r2SCAN molecular dynamics predicts that a recoiling Si atom in Si (Fd-3m) (bonded to 4 Si, 144-atom cell at 0 K, kicked along [0.83 -0.98 -1], 5° from pointing at a bonded neighbour, on a line that passes 0.2 Å from the Si atom 2.4 Å ahead, one trajectory after a recoil of 14.3 eV) has a potential energy increase ΔU with respect to the ideal lattice after 3.43 fs of 1.06 eV, a potential energy increase ΔU with respect to the ideal lattice after 5.84 fs of 3.49 eV, a potential energy increase ΔU with respect to the ideal lattice after 8.62 fs of 7.26 eV, a potential energy increase ΔU with respect to the ideal lattice after 12.44 fs of 7.72 eV, a potential energy increase ΔU with respect to the ideal lattice after 17.21 fs of 3.88 eV and a potential energy increase ΔU with respect to the ideal lattice after 25.48 fs of 3.98 eV.

DFT-PBEsol gives the step edge parallel to [1-11] between (110) terraces of Mo (molybdenum) (Im-3m) (unreconstructed, monatomic step, from vicinal (3 2 -1), terrace width 6.4 Å) (remark: the same calculation in r2SCAN+rVV10 missed its lab check) an E_step per period along the step of 453 meV and a step line energy of 167.2 meV/Å.

r2SCAN+rVV10 predicts that Mg-Ta codoped zincblende AlN with 4.17% and 2.08% of the cations replaced, respectively (zero pressure, one Al45Mg2TaN48 SQS) (remark: not checked against measurements) has a unit-cell dimension a of 4.389 Å.

rev-vdW-DF2 with HSE06 band edges gives a Ni_B center in hexagonal boron nitride (atoms exchanged with reservoirs of the pure elements) (remark: not converged with the cell's size; not checked against measurements) a defect formation energy with EF halfway between the VBM and CBM of 7.06 eV and a stable charge state q at midgap EF of -1 e.

LAK + Landauer transport gives Si impurity at the fcc Rh Σ9 (221)[1-10] symmetric tilt GB (on Rh sites, solute coverage 4.62 atoms/nm²) (remark: the same calculation in r2SCAN missed its lab check on pure metals' clean boundaries; may not be converged) an added area-specific resistance vs. the undoped boundary of 0.16 fΩ m², an areal resistance of 0.556 fΩ m², a ⟨R⟩, average electron reflection probability of 55.9 % and a Landauer–Büttiker conductance per unit area of 1.005 ×10¹⁵ S/m².

r2SCAN + Boltzmann transport predicts that hcp lead (remark: the phonons aren't converged; the lattice has imaginary phonons at 295 K in one or more functionals; the mean free path is too short for Boltzmann transport to be reliable) has an a-axis phonon-limited resistivity at 295 K of 27.6 uOhm cm, a ρph along the c axis at 295 K of 24.9 uOhm cm and a ρph,avg at 295 K (average over directions) of 26.6 uOhm cm.

ωB97M(2)//PBE0-D3(BJ) predicts that the gas-phase reaction Al(CH3CH(CH2)CH3)2(iPr-amd) → Al(CH3CH(CH2)CH3)(iPr-amd)(CH3) + CH3CHCH2 (iPr-amd: N,N'-diisopropylacetamidinate) (remark: not checked against measurements) has a reaction enthalpy ΔrH at T = 298 K of 82.7 kJ/mol.

optB88-vdW//rev-vdW-DF2 predicts that the reaction Si2H6* + Br* → SiH3SiH2* + HBr* on Si-terminated C54-TiSi2(111) precovered with 8.8 Br per nm² (1.36 nm² of surface per periodic cell) (remark: the same calculation in rev-vdW-DF2 missed its lab check on clean surfaces' barriers; the surface itself rearranges; the layer has a lower arrangement that the search missed; the barrier may be too high, as the path starts above the reactants' lowest state; the layer rearranges into a lower form than its reference; the search may have missed a lower arrangement of the layer; may include a further rebuilding of the surface; the layer is metastable) has an energy barrier measured from the isolated adsorbed reactants of 2.24 eV.

r2SCAN+rVV10 with PBEsol's Born charges and ε∞ predicts that SrTiO3 perovskite (2 Y_Sr + 1 Sr vacancy per 4 f.u.) (lowest-energy config. found, stress = 0, SG Pm, pseudocubic a ≤ b ≤ c, single domain, 0 K, const. strain) (remark: this method missed its lab check; the cell is polar, so this may be a frozen ferroelectric's response; omits the quantum motion that keeps real SrTiO3 non-polar) has a large-signal εr (E ∥ c, ±1 MV/cm) of 79.8, a P_ind along c (E = 1 MV/cm) of 6.97 μC/cm² and a stored energy density at 1 MV/cm along the c axis of 3.39 J/cm³.

r2SCAN+rVV10 gives monoclinic (P21/c) HfO2 with La on 6.25% of the cation sites, compensating vacancies on 1.56% of the O sites and uncompensated vacancies on 3.12% of the O sites (stress-free, one quasi-random Hf30La2O61 cell) (remark: not checked against measurements) a direction-averaged clamped-strain static permittivity of 18.6, a mean electronic dielectric constant of 5.13, a lowest principal clamped static permittivity ε^S of 15.3, an intermediate principal static dielectric constant (strain-clamped) of 19.2 and a highest principal static k value at fixed strain of 21.3.

DFT (r2SCAN) predicts that a vacancy of N next to a vacancy of Si in Si2N2O (Cmc21) (in its lowest form at each charge) (remark: the supercell may bias an open shell's anisotropy; not checked against measurements) has a minimum principal component of the elastic dipole tensor, charge state +1, Fermi level at the valence band maximum (positive for expansion) of -42.9 eV, a middle of the three eigenvalues of the elastic dipole P, charge state q = +1, Fermi level pinned at the VBM, P > 0 for expansion of -6.0 eV and an elastic dipole tensor, max. principal value (q = +1, EF at VBM, > 0 for expansion) of 3.6 eV.

RPBE + transition-state theory with r2SCAN vibrations gives interstitial Y in Al2Y (Fd-3m) (remark: the same calculation in r2SCAN missed its lab check on diffusion in compounds; its lowest form is Y on Al's site plus Al interstitial; a lower path may exist) a base-10 logarithm of the defect diffusivity in cm²/s at 300 °C of -16.6.

DD-r2SCAN gives F on O's site next to a vacancy of O in cubic Sc2O3 (Ia-3) (in its lowest form at each charge) (remark: its two charges lie on unlike sites or axes; not checked against measurements) a (0/-1) level relative to the valence band maximum of 6.16 eV, a linear pressure coefficient of ε(0/-1) − E_VBM of 20 meV/GPa and a ∂(E_CBM − ε(0/-1))/∂P of -12 meV/GPa.

r2SCAN+rVV10 gives bis(ethylbenzene)molybdenum adsorbed on a full inhibitor layer of trimethoxy(propyl)silane (bound by Si(nPr)(OMe)3 → SiC5H13O2* + CH3O*; 1.7 per nm²), less one molecule per cell, on TiN(100) (clean surface) (cell footprint 1.78 nm²) (remark: not checked against measurements; its electronic state is in doubt) an energy change on adsorption of the intact molecule (negative if bound) of -0.99 eV.

r2SCAN+rVV10 gives a shorted capacitor of tetragonal (P4mm) PbTiO3 (001) between Ir(001) electrodes (17 cation planes thick, ending in TiO2, fcc Ir strained to fit the film, abrupt single-domain model) (remark: not checked against measurements; carriers spilled into the film in r2SCAN+rVV10, so barriers and fields reflect a pinned band edge, not the interface) an out-of-plane polarisation at the film centre normalised to the bulk value of 84 %.

ωB97M-V//ωB97X-D3(BJ) predicts that gaseous AsH2(CF3) (name: (trifluoromethyl)arsine) has an energy change of the cation on relaxation from the neutral geometry of -0.77 eV.